Simulation summary

Crystal; Case; Theory; Remark; Result
m-HfO2; complex formed by nitrogen in an interstitial position and hafnium-site niobium (N_{i}–Nb_{Hf}), charge +4, C1 symmetry, local vibrational mode: the 2nd highest of 2; r²SCAN; "its lab check passed, but had no case like this; may lie within the host's longitudinal optical band"; "ν_harm 860 cm-1; harmonic vibrational frequency with the defect's ¹⁴N replaced by ¹⁵N 848 cm-1; ω_harm (¹⁶O→¹⁸O, one O at 1.40 Å from defect N) 853 cm-1"
OH-terminated α-cristobalite SiO2(101) with 4.9 single Si-OH groups per nm²; "band of the O-H stretch of weakly hydrogen-bonded OH bonded to Si (the higher in wavenumber of 2 such; 2 modes per cell) at the reacting site after the step O-H* + HfCl4 → O-HfCl3* + HCl, cell area 1.6 nm²"; GGA-PBEsol; "such values missed their lab check in r2SCAN+rVV10; the product may have lower forms"; intensity-weighted centroid of the harmonic frequencies 3598 cm-1
hydroxylated α-Al2O3(0001) with a bridging OH density of 15.3 nm⁻²; band of the antisymmetric C-H stretch of CH3 bonded to Si (4 modes per cell) at the reacting site after the step O-H* + SiMe2(NMe2)2 → O-SiMe2(NMe2)* + HNMe2, cell area 1.4 nm²; GGA-PBEsol; "such values missed their lab check in r2SCAN+rVV10; the product may have lower forms"; intensity-weighted centroid of the harmonic frequencies 3027 cm-1
Si(100)-(2×1), with one OH and one H on each dimer, and every OH on the same side of the row; band of the bend of SiH bonded to three Si (8 modes per cell), 1.2 nm² cell; rev-vdW-DF2; -; intensity-weighted centroid of the harmonic frequencies 585 cm-1